Computed values

Within DFT-PBE, Cu₁₀ScSr in P6/mmm (-3% [0001] uniaxial strain) is found to have a density of states within about 0.4 eV of the Fermi level of 0.525 states/eV per atom, an energy relative to the unstrained cell of 6.338 meV/atom and a uniaxial stress, positive in tension of -4.612 GPa.
Within AM05, orthorhombic NiSiTi in Pnma (ε_biax = +3% in the (001) plane, all other strains zero) is found to have a density of states within about 0.4 eV of the Fermi level of 0.596 states/eV per atom, an energy relative to the unstrained cell of 29.07 meV/atom and a mean in-plane stress, positive in tension of 11.04 GPa.
Within DFT-PBEsol, Ru₉Ta₂W in P4/mmm (-1% (001) biaxial strain) is found to have a density of states within about 0.4 eV of the Fermi level of 0.997 states/eV per atom, an energy relative to the unstrained cell of 4.420 meV/atom and a mean in-plane stress, positive in tension of -5.129 GPa.
Within PBEsol+D3, Al₆N₅Sb in Cm is found to have a density of states within about 0.4 eV of the Fermi level of 0.117 states/eV per atom.